{"compound": "Pmc2₁ MgZnO2 with an Si-for-Mg substitution level of 3.12% (6.6×10²⁰ cm⁻³)", "system": "ordered-alloy model without spin-orbit coupling, periodic arrangement of neutral dopant atoms, undoped bulk r2SCAN cell dimensions", "method": "r²SCAN", "remark": "the same calculation in HSE06 missed its lab check", "calculated doping-induced band gap change between the host-like band edges [eV]": -0.110}
{"compound": "In2O3:Pb (Ia-3, [Pb] = 4.8×10²⁰ cm⁻³, 1.56% of In sites)", "system": "neutral dopant in a periodic supercell, site coordinated by 6 O, undoped r2SCAN lattice parameters, site symmetry 2, without SOC", "method": "LAK on r2SCAN geometries", "remark": "the same calculation in HSE06 missed its lab check; another form is close in energy, and other methods may prefer it", "calculated doping-induced band gap change between the host-like band edges [eV]": -0.137}
{"compound": "AlP (F-43m) with Ge on 1.56% of the Al sites (3.8×10²⁰ cm⁻³)", "system": "periodic array of neutral dopants, at the undoped r2SCAN lattice, no spin-orbit coupling", "method": "r²SCAN", "remark": "the same calculation in HSE06 missed its lab check; its carriers are neither clearly free nor bound", "calculated doping-induced band gap change between the host-like band edges [eV]": -0.008}
{"compound": "crystalline AlP (F-43m) containing 6.25 Cd_Al impurities per hundred Al sites (1.5×10²¹ cm⁻³)", "system": "periodic neutral impurities, r2SCAN lattice of the undoped host, spin-orbit coupling neglected", "method": "HSE06 on r2SCAN geometries", "remark": "this method missed its lab check", "calculated doping-induced band gap change between the host-like band edges [eV]": -0.133}